At the r2SCAN meta-GGA level, MnPd4Au [C2/m] shows a zz component of the Au electric-field-gradient tensor in its principal axis system of 8.29 ×10²¹ V/m² and an EFG asymmetry parameter η at the Au site of 0.42.

At the r2SCAN meta-GGA level, Rh<sub>3</sub>IrAl<sub>4</sub> [Pmmm, orthorhombic] shows a zz component of the Ir electric-field-gradient tensor in its principal axis system of 3.14 ×10²¹ V/m², an EFG asymmetry parameter η at the Ir site of 0.47, an abs(C<sub>Q</sub>) for Ir of 62.0 MHz and a highest nuclear quadrupole resonance frequency of iridium of 32.1 MHz.

According to r2SCAN meta-GGA, Ba4MgGa3 [Pmm2] has a ρλ along the worst axis of 69.3 ×10⁻¹⁶ Ω m².

At the r2SCAN meta-GGA level, the Mössbauer hyperfine parameters of 193Ir in CaLa<sub>3</sub>Ir<sub>2</sub> [Ibam, orthorhombic] shows an Ir quadrupole splitting of 1.37 mm/s, a zz component of the Ir electric-field-gradient tensor in its principal axis system of 8.58 ×10²¹ V/m² and an EFG asymmetry parameter η at the Ir site of 0.47.

According to r2SCAN meta-GGA, Sr3Al2WO9 [P-3m1] has an e⁻ polaron eff. mass of 3.3 m₀ and a h⁺ polaron eff. mass of 4.1 m₀.

According to r²SCAN + SOC, Ni5As [C2/m] has a magnetic anisotropy energy density of 0.52 MJ/m³, a magneto-crystalline anisotropy energy E<sub>MCA</sub> of 0.043 meV per magnetic atom, a μ₀H_K of 3.7 T, a magnetic hardness parameter κ of 2.28 and a BH_max limit of 25 kJ/m³.

At the r2SCAN meta-GGA level, potassium beryllium oxalate (K<sub>2</sub>Be(C<sub>2</sub>O<sub>4</sub>)<sub>2</sub>) [Pnma, orthorhombic] (T = 300 K) shows a heat-capacity-weighted anharmonic linewidth-to-frequency ratio in percent of 3.6.

At the r²SCAN+U+rVV10 shifted to the HSE06 gap level, CsNiMnCl<sub>6</sub> [C2, monoclinic] shows a direct absorption onset at α = 10 μm⁻¹ of 2.68 eV.

At the r²SCAN + SOC level, valence-band holes in tantalum trisulfide (TaS<sub>3</sub>) [P2<sub>1</sub>/m, monoclinic] (remark: The undoped crystal's own electrons and holes change the coefficient by 10 μV/K or more up to 10¹⁹ per cm³ at 300 K, up to 10²⁰ at 600 K and up to 10²⁰ at 900 K, and the second set's often at heavier doping and lower temperature too. Those values, of which some even have their sign reversed, hang on the gap, and on giving electrons and holes the same relaxation time. r2SCAN usually makes a gap too narrow. HSE06 gives these bands a gap of 0.49 eV) shows a S at carrier concentration 1e+18 cm⁻³ and T = 900 K of -13 μV K⁻¹ and a S at carrier concentration 1e+19 cm⁻³ and T = 900 K of -3 μV K⁻¹.

According to r²SCAN + SOC, Cu<sub>2</sub>MnSnTe<sub>3</sub>S [Cm, monoclinic] has a manganese orbital moment m<sub>orb</sub> for the [0.48 −0.14 1] spin direction of 0.022 μB and a manganese orbital moment m<sub>orb</sub> for the [0.39 1 0.30] spin direction of 0.020 μB.

At the r²SCAN with HSE06 band edges level, a native oxygen interstitial (O<sub>i</sub>) in X2 phase yttrium monosilicate (optimal growth conditions for forming the defect) shows a defect formation energy at the valence band maximum (q = +2) of -0.02 eV.

At the r2SCAN meta-GGA level, Y<sub>5</sub>Pt<sub>2</sub>In<sub>4</sub> [Pbam, orthorhombic] shows a zz component of the Pt electric-field-gradient tensor in its principal axis system of 32.3 ×10²¹ V/m² and an EFG asymmetry parameter η at the Pt site of 0.37.